compound & system & method & remark & result \\
\hline
the gas-phase reaction SiCl3CH3 → CH3 + SiCl3 & - & ωB97M-V//PBE0-D3(BJ) & not checked against measurements & enthalpy change for the reaction at 298 K 400.9 kJ mol⁻¹ \\
a 3-atom Ru cluster on W(110), with half a layer of O in threefold hollows (2×1) & lowest form found, including any reaction with the surface & GGA-PBEsol & the same calculation in r2SCAN+rVV10 missed its lab check; it reacts with the surface, and a lower structure may well be missing & binding energy per atom relative to isolated adatoms (positive = bound) 0.71 eV; energy per atom relative to the bulk metal 1.04 eV; average energy per atom needed to remove all atoms of the cluster from the surface to vacuum as free atoms 6.73 eV \\
amorphous In-Ga-Zn oxide (In:Ga:Zn = 1:1:4) & Ga atom (bonded to 4 O; 2.74 Å from the defect) at an O vacancy (charge +2; the missing O was bonded to 1 In, 1 Ga and 1 Zn; nearest metals In at 2.3 Å, Zn at 2.5 Å, Ga at 2.7 Å, In at 3.4 Å and In at 3.5 Å) & LAK on r2SCAN geometries & such values missed their lab check; a learned potential made the glass & ⁷¹Ga quadrupolar coupling constant C_Q -19.7 MHz \\
Ru(0001) (clean surface) & reaction Ru(chd)(CO)3 → Ru(chd)(CO)3* (between the inhibitors; Ru(chd)(CO)3 = tricarbonyl(1,3-cyclohexadiene)ruthenium) at a full inhibitor layer of butanal (bound by butanal → C4H7O* + ½ H2; 3.8 per nm²), less one molecule per cell,, surface cell area 1.57 nm² & rev-vdW-DF2//r2SCAN+rVV10 & not checked against measurements; the inhibitors move aside, over an unknown barrier; the top may be a constrained point on the way into the layer & ETS − E(separated reactants) 0.19 eV; barrier height measured from the adsorbed state 0.68 eV \\